{"compound": "adlayer of Me-amd on Si-terminated CoSi2(111)", "system": "1.49 nm² cell, Me-amd: N,N'-dimethylacetamidinate", "method": "RPBE//rev-vdW-DF2", "remark": "not checked against measurements", "mean energy of formation per adspecies at a surface density of 0.7 nm⁻², relative to CH4(g), NH3(g) and H2(g) [eV]": 4.96, "mean energy of formation per adspecies at a surface density of 1.3 nm⁻², relative to CH4(g), NH3(g) and H2(g) [eV]": 5.24, "mean energy of formation per adspecies at a surface density of 2.0 nm⁻², relative to CH4(g), NH3(g) and H2(g) [eV]": 5.38, "mean energy of formation per adspecies at a surface density of 2.7 nm⁻², relative to CH4(g), NH3(g) and H2(g) [eV]": 5.55, "mean energy of formation per adspecies at a surface density of 3.4 nm⁻², relative to CH4(g), NH3(g) and H2(g) [eV]": 5.83}
{"compound": "amorphous In-Ga-O with In:Ga = 3:1", "system": "O atom (bonded to 1 In and 2 Ga at 1.81 to 2.19 Å), quenched structure 2, no defects", "method": "r2SCAN with semicore states", "remark": "such values missed their lab check; a learned potential made the glass", "electric quadrupole coupling constant C_Q of the O-17 nucleus [MHz]": 5.44}
{"compound": "amorphous Al2O3 with 7.2 OH per nm²", "system": "Cl atom (bonded to In; Cl-In 2.45 Å) of intact adsorbed InCl3, coverage 0.90 per nm²", "method": "r2SCAN ΔSCF on r2SCAN+rVV10 geometries", "remark": "not checked against measurements; one small patch, and a learned potential made the glass; the surface is metastable, as it has a lower form; a bond of the surface opens", "Cl 2p3/2 core-level shift (CLS) from the line of Cl bound to In in gas-phase InCl3 [eV]": -2.62, "Cl 2p3/2 XPS shift due to initial-state effects, relative to In-bound Cl in InCl3 vapor [eV]": -1.61, "core-hole screening part of the Cl 2p3/2 CLS relative to Cl bonded to In in an isolated InCl3 molecule [eV]": -1.01}
{"compound": "initially unmodified, bare monoclinic ZrO2(-111) in which 1.5 O per square nanometre have each given way to 2 F", "system": "removal of one surface atom as ZrF4(g), surface unit cell of 1.33 nm²", "method": "HSE06//r2SCAN+rVV10", "remark": "not checked against measurements; an upper bound", "E_rem, lowest value among the sites found, any ligands sourced from the surface [eV]": 6.38}
{"compound": "amorphous SiO2 with 4.1 OH/nm²", "system": "bis(tert-butylimido)bis(dimethylamido)molybdenum adsorbed on a full inhibitor layer of acetic acid (bound by AcOH + OH* → C2H3O2* + H2O; 3.4 per nm²), less one molecule per cell,, 1.45 nm² surface unit cell", "method": "ωB97M-V//r2SCAN+rVV10", "remark": "not checked against measurements; one patch of a glass that a learned potential made; the slab has a lower form", "adsorption energy of the intact molecule, negative when bound [eV]": -1.06}
{"compound": "reaction Ru(Me-amd)(CO)* → Ru(CO)* + Me-amd* on Ru(0001)", "system": "Me-amd: N,N'-dimethylacetamidinate", "method": "rev-vdW-DF2", "remark": "this method puts whole depositions too far uphill", "reaction energy relative to isolated adsorbed species, without coadsorbate interactions [eV]": 0.25}
{"compound": "HBr on Si(100)-(2×1) bearing an OH–H pair on every dimer in the same-side (non-alternating) arrangement along the row", "system": "0.85 intact molecules per nm²", "method": "r2SCAN+rVV10", "remark": "at best metastable, as a reacted form is lower in r2SCAN+rVV10", "shortest hydrogen bond donated by the adsorbate's Br-H group, H···O distance [angstrom]": 1.45, "largest Br-H bond length change, adsorbed minus free molecule [angstrom]": 0.118}
{"compound": "tetragonal MgAl2", "space_group": "I4_1/amd, tetragonal", "method": "HSE06", "remark": "not checked against measurements", "areal ballistic conductance for transport normal to the (001) plane [×10¹⁵ S/m²]": 0.923, "areal ballistic conductance for transport normal to the (100) plane [×10¹⁵ S/m²]": 1.00, "areal ballistic conductance for transport normal to the (110) plane [×10¹⁵ S/m²]": 1.04, "areal ballistic conductance for transport normal to the (101) plane [×10¹⁵ S/m²]": 1.00, "areal ballistic conductance for transport normal to the (111) plane [×10¹⁵ S/m²]": 1.04, "⟨G/A⟩ in the ballistic limit, averaged over all plane normals [×10¹⁵ S/m²]": 0.989}
{"compound": "hexagonal GaN", "space_group": "P6_3mc, hexagonal", "system": "wurtzite, (0001)[1-100] shear under constant 2 GPa hydrostatic tension, other stress components relaxed, stress and strain relative to the hydrostatic state", "method": "PBEsol", "shear stress based on instantaneous area at a shear strain γ of 35.9% [GPa]": 19.3, "shear stress based on instantaneous area at a shear strain γ of 36.8% [GPa]": 17.5}
{"compound": "Cl substituting for Ru at the Σ3 (111)[1-10] symmetric tilt grain boundary in CsCl-type RuAl", "system": "1.62 solute atoms per nm²", "method": "r²SCAN", "remark": "not checked against measurements", "most-stable-site segregation energy, bulk RuAl same-site reference, negative when bound [eV]": -0.89}
{"compound": "amorphous In-Zn-O with In:Zn = 5:1", "system": "In atom (bonded to 5 O at 2.07 to 2.27 Å) (the higher in coupling of 2 such), quenched structure 2, no defects", "method": "LAK on r2SCAN geometries", "remark": "such values missed their lab check, which had only other elements; a learned potential made the glass", "indium-115 quadrupolar coupling C_Q [MHz]": 274}
{"compound": "the gas-phase dissociation GaH3(SMe2) → GaH3 + Me2S", "method": "CCSD(T)//ωB97X-D3(BJ)", "remark": "not checked against measurements", "BDE(0 K) [eV]": 0.73}